DFT results

GGA-PBEsol gives interstitial H in BN (F-43m) (neutral, 1 unpaired electron) (remark: from a small supercell, whose images affect the defect strongly) a distance from H to each of its 2nd to 4th closest N neighbours of 2.04 Å and a H–N stretching force constant for the 2nd to 4th nearest N atoms of 2.8 eV/Å².